Computed values

At the rev-vdW-DF2 level, Ru(CH3C(CH2)C(CH2)CH2)(CO)3 adsorbed on Ru/Si-terminated CsCl-type RuSi(110) shows a shortest Ru-Si distance (adsorbate Ru, surface Si) of 2.43 Å, a d_min(Ru_ads-Ru_surf) of 2.87 Å, a shortest C-Ru distance (adsorbate C, surface Ru) of 2.08 Å, a longest Ru–C bond in the adsorbed species of 2.49 Å, a d_max(C-C) within the adsorbate of 1.53 Å and a longest C–O bond in the adsorbed species of 1.18 Å.